Simulation summary

- oxidative addition reaction Co(CO)2(NO) + HBr → CoHBr(CO)2(NO) in the gas phase: ωB97X-D3(BJ) Br-H distance (reacting bond in the second reactant) 1.42 Å, Br-H Mayer bond order (reacting bond in the second reactant) 0.99, Hirshfeld charge on the Br in the second reactant -0.10 e
- TS of the oxidative addition Pt(CH2CHCH2)2(g) + HBr(g) → PtH(CH2CHCH2)2Br(g), singlet path: ωB97X-D3(BJ) Br-H distance (breaking bond) 1.93 Å, Br-H Mayer bond order (breaking bond) 0.32, Pt-Br distance (forming bond) 2.71 Å, Pt-Br Mayer bond order (forming bond) 0.44, Pt-H distance (forming bond) 1.60 Å, Pt-H Mayer bond order (forming bond) 0.57
- oxidative addition reaction Mo(CO)5 + HBr → MoHBr(CO)5 in the gas phase: ωB97X-D3(BJ) (remark: the path may end in a higher isomer of the product) Br-H distance (broken bond, in the product) 4.11 Å, Br-H Mayer bond order (broken bond, in the product) 0.00, Mo-Br distance (new bond in the product) 2.60 Å, Mo-Br Mayer bond order (new bond in the product) 0.95, Mo-H distance (new bond in the product) 1.70 Å, Mo-H Mayer bond order (new bond in the product) 0.70